Simulation summary

| Formula | Case | Theory | Remark | Quadrupole coupling C_Q of ²H [MHz] | Field-gradient asymmetry η |
|---|---|---|---|---|---|
| low-density non-crystalline InGaZnO₄ (mass density 5.24 g/cm³) | H atom (neighbours Zn at 1.64 Å (which has 3 O), In at 1.96 Å (5 O); nearest O at 2.74 and 2.74 Å) at interstitial H (charge -1; as H on metal; nearest metals Zn at 1.6 Å, In at 2.0 Å, Ga at 2.9 Å, Ga at 3.1 Å and In at 3.3 Å) | LAK on r²SCAN geometries | such values missed their lab check, which had only other elements; a learned potential made the glass; usually not the lowest form at this charge | 0.065 | 0.32 |